Calculated properties

Task: estimate the r2SCAN+rVV10 result for a freestanding ZrO<sub>2</sub> membrane with (001) faces and 6 cation layers, derived from the monoclinic P21/c polymorph (surface loading of 2 H<sub>2</sub>O for every 27 Å² of each face) (remark: not checked against measurements).
Answer: surface stress f along the 5.13 Å cell axis (f > 0 for tension) 0.02 N/m, in-plane surface stress normal to the 5.13 Å lattice vector (positive = tensile) 1.22 N/m and absolute in-plane shear surface stress parallel to the 5.13 Å cell edge 0.54 N/m

Q: What does r2SCAN+rVV10 give for a Cl atom (bonded to B, and to Al of the surface; one of 2 alike) of intact adsorbed BCl3 on clean (110) surface of NiAl (surface coverage 1.08 nm⁻²)?
A: The length of the Cl–B bond is 1.99 Å, the Cl(adsorbate)-Al(surface) bond distance is 2.38 Å and the vertical distance above the highest heavy atom of the adsorbate-free surface is 2.5 Å.

Q: What does HSE06 (relaxed in HSE06) give for substitutional N on the O site in amorphous In-Ga-O (In:Ga = 1:1) (O site, original bond lengths 2.02 Å (Ga) and 2.09, 2.17, 2.33 Å (In)) (remark: a learned potential made the glass; not checked against measurements, and a related check on crystals missed; the RPA puts such levels lower in energy; one site in one model)?
A: The (+/-) level's depth below the conduction band minimum is 1.50 eV.

Task: estimate the r2SCAN ΔSCF on HSE06 geometries result for a Ga atom (bonded to 1 H at 1.74 Å and 4 N at 1.97 to 2.08 Å; bonded to the added H; 1.2 Å into the GaN from the interface at the N face (000-1) of GaN) at interstitial H (charge -1; 2.0 Å into the GaN from the interface at the N face (000-1) of GaN) in a stack of SiO2 on the polar faces of GaN (remark: atoms' shifts narrowly missed their lab check; one small model of the interface).
Answer: Ga 2p binding energy shift with respect to the same atom without the defect -0.83 eV

Task: estimate the DFT-LDA result for perovskite SrTiO<sub>3</sub> with 2 Sr replaced by Y and 2 Ti by Al in a supercell of 8 formula units (SQS, no configurational averaging, zero stress, space group: P1, pseudocubic axes: a ≤ b ≤ c) (remark: the same calculation in PBEsol on the r2SCAN+rVV10 structure missed its lab check).
Answer: optical relative permittivity parallel to a 5.64, ε<sub>∞</sub> along b 5.62 and high-frequency dielectric constant along c 5.59

Task: estimate the ωB97M-V//ωB97X-D3(BJ) result for gaseous Hf(NEt2)3 (name: tris(diethylamido)hafnium) (remark: not checked against measurements; more diffuse functions might bind the anion more).
Answer: electron affinity E(optimized neutral) − E(optimized anion) 0.06 eV and anion vertical electron detachment energy (VEDE) 0.10 eV

Q: What does r2SCAN+rVV10 give for polar o-HfO<sub>2</sub> with 25% of the cations replaced by Ti (stress-free, Hf<sub>24</sub>Ti<sub>8</sub>O<sub>64</sub> SQS supercell, one configuration)?
A: The unit-cell volume per cation site is 31.98 Å³ and the d<sub>polar</sub>, anion average, referenced to fluorite sites is 0.273 Å.

Q: What does HSE06 hybrid DFT give for C incorporated on the Ga sublattice (CGa) in β-gallium sesquioxide (space group C2/m, No. 12) (carbon shifted off the tetrahedral gallium site on relaxation, defect charge +1)?
A: The on-site spring constant k<sub>min</sub> of carbon in the most compliant direction is 21.9 eV/Å², the on-site force constant of C along the intermediate principal axis is 67.0 eV/Å² and the C self-force constant along the stiffest principal axis is 71.0 eV/Å².

Q: What does DFT (PBEsol) give for Ruddlesden-Popper Ba2TiO4 ((001) film at 0% biaxial strain, space group Fmm2, the ideal Ruddlesden-Popper cell's axes a ≤ b, single domain at 0 K and fixed strain) (remark: the same calculation in r2SCAN+rVV10 missed its lab check; functionals disagree on whether it's polar; the cell is polar, so this may be a frozen ferroelectric's response)?
A: The ΔD/(ε<sub>0</sub> ΔE) normal to the film between E = ±1 MV/cm is 21.0, the electric-field-induced polarisation normal to the film plane at 1 MV/cm is 1.77 μC/cm2 and the electrostatic energy density stored at 1 MV/cm along the film normal is 0.89 J/cm³.

Q: What does harmonic transition-state theory on RPBE//rev-vdW-DF2 give for the reaction Rh(cod)(Cp)* + O* → Rh(cyclo[CCHCHCHCH])(cod)* + OH* on Rh(111) precovered with 5.1 O per nm² (1.57 nm² cell, cod: 1,5-cyclooctadiene) (remark: the barrier may be too high, as the path starts above the reactants' lowest state; a lower path, on which other bonds change too, may exist; may be too fast, as any rise to the separated fragments isn't counted)?
A: The log10 of the forward rate constant in site⁻¹ s⁻¹ at 200 °C and unit coverages is 1.6, the log10 of the forward rate constant in site⁻¹ s⁻¹ at 300 °C and unit coverages is 3.5 and the log10 of the forward rate constant in site⁻¹ s⁻¹ at 400 °C and unit coverages is 4.9.

Q: What does r2SCAN-D4//ωB97X-D3(BJ) give for the gas-phase dissociative electron attachment e⁻ + MeC≡CMe → CH3CCCH2 + H⁻ (parent molecule: 2-butyne) (remark: not checked against measurements)?
A: The minimum energy thermochemically required for the reaction at 0 K is 2.83 eV.

Task: estimate the B2GP-PLYP-D3(BJ)//ωB97X-D3(BJ) result for gaseous MnMe (name: methylmanganese) (remark: not checked against measurements; a ground state's spin is unsure).
Answer: first adiabatic ionization energy 6.59 eV, EA_vert 0.76 eV and electron affinity E(optimized neutral) − E(optimized anion) 0.80 eV

Q: What does HSE06 hybrid DFT give for H interstitial in amorphous In-Ga-Zn-O (In:Ga:Zn = 1:1:4) (156-atom supercell, sample 3, E<sub>F</sub> at the CBM, referenced to ½H<sub>2</sub>) (remark: a learned potential made the glass; the activation energy is too high, to judge by measurements)?
A: The E<sub>form</sub>,min + E<sub>mig</sub> (long-range), charge +1 is 0.28 eV.

Q: What does TASK on r2SCAN geometries give for Ti-doped β-Ga<sub>2</sub>O<sub>3</sub> (C2/m, 2.5% of Ga sites substituted, 9.5×10²⁰ cm⁻³) (periodic supercell, dopant charge state q = 0, site next to 6 O, undoped r2SCAN cell parameters, SOC not included) (remark: not checked against measurements)?
A: The mean energy of the second-lowest minority-spin Ti d level in the conduction band (above the valence band edge) is 6.80 eV, the bottom of the second-lowest minority-spin Ti d level in the conduction band (above the valence band edge) is 6.69 eV, the top of the second-lowest minority-spin Ti d level in the conduction band (above the valence band edge) is 6.96 eV, the filling of the second-lowest minority-spin Ti d level in the conduction band is 0.0 % and the share on Ti of the second-lowest minority-spin Ti d level in the conduction band is 60 %.

Task: estimate the HSE06 hybrid DFT result for Si incorporated on the Al sublattice (SiAl) in 2H-aluminium nitride (charge 0, spin 1/2, about Cs symmetry, nucleus: Al with 4 N at 1.88 to 1.91 Å, 5.22 Å from the atom with the most spin, mean of 2 alike) (remark: this charge is never the stable one; the isotropic part lacks core polarization).
Answer: smallest-magnitude principal component of A(²⁷Al) 32.1 MHz, ²⁷Al principal hyperfine constant A<sub>ii</sub> (middle in magnitude) 32.2 MHz and ²⁷Al principal hyperfine constant A<sub>ii</sub> (largest in magnitude) 35.4 MHz

Q: What does r2SCAN-D4//ωB97X-D3(BJ) give for the gas-phase dissociative electron attachment e⁻ + GaMe2(OCH2CF3) → GaMe2 + OCH2CF3⁻ (remark: not checked against measurements)?
A: The minimum energy thermochemically required for the reaction at 0 K is 1.74 eV.